r2SCAN meta-GGA predicts that tetragonal AuAlS2 (space group I-42d) has a conduction-band effective mass of 0.19 m₀. PBEsol+SOC gives tetragonal NbV3Au4 (space group I4/mmm) (remark: doubtful: it includes the strain energy of another functional's geometry) a formation energy referenced to the P4/mmm phases of NbAu and VAu of 51.52 meV per atom. r2SCAN+SOC predicts that tetragonal Ag4Li2InGa (space group P4/mmm) has a formation enthalpy of -0.21 eV/atom. PET-MAD-S 1.6 (machine-learned potential) predicts that Lu4Te3S3 (space group Pm) (remark: doubtful: the cell and its end members may not have kept one structure) has a formation energy referenced to the P21/m phases of Lu2Te3 and Lu2S3 of 26.41 meV per atom. DFT-LDA gives Bi3FeO (space group Pm-3m) (on the lattice of Bi3GaO) a magnetic moment per atom of 0.51 μB per atom. DFT (PBEsol) gives K5H3F2 (space group C2/m) a K_0 of 20 GPa. DFT (PBEsol) predicts that NbPt2 (space group I4/mmm) has a formation enthalpy of -0.68 eV/atom. DFT-LDA predicts that hexagonal TiSeTe (space group P63mc) has a DOS near E_F (about ±0.2 eV) of 0.455 states/eV per atom. r2SCAN+SOC predicts that monoclinic Ga4Al2N4SbP (space group Cm) (+3% equibiaxial strain in (100)) has a DOS near E_F (about ±0.4 eV) of 0.091 states/eV per atom, a strain energy per atom of 23.51 meV per atom and a mean in-plane stress σ_∥ (positive = tensile) of 8.122 GPa. rVV10 predicts that trigonal Ti2GeSSe5 (space group P3m1) has a volume of 22.3 Å³ per atom. DFT (PBEsol) predicts that Bi2ScAlO6 (space group R3) has a shear sound speed (polycrystalline) of 2.771 km s⁻¹ and a θ_D^el of 399.2 K. DFT (PBEsol) predicts that MoRhAl (space group I4mm) (remark: without LO-TO splitting) has a highest optical phonon frequency at Γ of 367 cm⁻¹.